DFT results

Compound	Symmetry	Theory	Result
ordered ZrS1.5Se0.5	No. 156	rev-vdW-DF2	calculated direct gap Eg,dir 0.984 eV
zinc-blende GeC	F-43m	r²SCAN	bulk modulus K 190 GPa
GaInN4Sc2	No. 156	PET-OMAD-S (machine-learned potential)	mean atomic volume 14 Å³ per atom
FeNbO6Pb2	No. 123	r2SCAN+rVV10	magnetic moment 0.5 μ_B/atom